NiCo₂Fe₃ (P4/mmm, no. 123), (110)-oriented surface, slab thickness = 6.1 Å; DFT (PBE); surface energy: 2.1 J/m²
Ni₂GeSi (Pmm2, no. 25), (110)-oriented surface, slab thickness = 4.5 Å; DFT (PBE) (remark: doubtful: it includes the strain energy of another functional's geometry); surface energy: 0.9 J/m²
rock-salt lithium chloride (Fm3̄m, no. 225), (110)-oriented surface, slab thickness = 12.6 Å; SevenNet-l3i5 (machine-learned potential); surface energy: 0.3 J/m²
MoWN₂ (Imm2, no. 44), (100)-oriented surface, slab thickness = 5.7 Å; r2SCAN meta-GGA (remark: doubtful: it includes the strain energy of another functional's geometry); surface energy: 1.9 J/m²
Cu2Sb-type manganese aluminum germanide (P4/nmm, no. 129), (001)-oriented surface, slab thickness = 11.7 Å; DFT (PBEsol); surface energy: 1.5 J/m²
Ge₃C (P6₃mc, no. 186), (101̄0)-oriented surface, slab thickness = 6.2 Å; DFT (PBEsol) (remark: doubtful: the reference from which the result counts may be unsound); surface energy: 0.8 J/m²
CrSr₃N₃ (P6₃/m, no. 176), (0001)-oriented surface, slab thickness = 7.9 Å; DFT (PBEsol) (remark: doubtful: it includes the strain energy of another functional's geometry); surface energy: 0.7 J/m²
Nb₂TaN₃ (P6̄m2, no. 187), (112̄0)-oriented surface, slab thickness = 7.3 Å; PET-OMat-S (machine-learned potential); surface energy: 2.7 J/m²
Fe3Co (Cmmm), (010) surface, 4.0 Å film; MACE-MPA-0 (machine-learned potential); surface energy: 2.3 J/m²
zinc-blende aluminium phosphide (F4̄3m, no. 216), (110)-oriented surface, slab thickness = 9.7 Å; PBE+D3(BJ); surface energy: 1.2 J/m²
Fe₆LiGe₄ (R3̄m, no. 166), (101̄1)-oriented surface, slab thickness = 8.4 Å; DFT (PBEsol) (remark: not the ground state); surface energy: 1.8 J/m²
TlScS₂ (P6₃/mmc, no. 194), (112̄0)-oriented surface, slab thickness = 7.6 Å; DFT (PBE); surface energy: 0.5 J/m²
CsCNS (Pnma), (100) surface, 8.2 Å film; DFT (PBEsol) (remark: doubtful: it includes the strain energy of another functional's geometry); surface energy: 0.1 J/m²
Ga₃PAsSb (Imm2, no. 44), (010)-oriented surface, slab thickness = 4.1 Å; PET-OMAD-S (machine-learned potential); surface energy: 0.5 J/m²
Au₂Pd (I4/mmm, no. 139), (001)-oriented surface, slab thickness = 5.9 Å; EAM (force field); surface energy: 1.1 J/m²
HfO2 (P42/nmc), (100) surface, 8.9 Å film; r2SCAN meta-GGA (remark: doubtful: it includes the strain energy of another functional's geometry); surface energy: 1.8 J/m²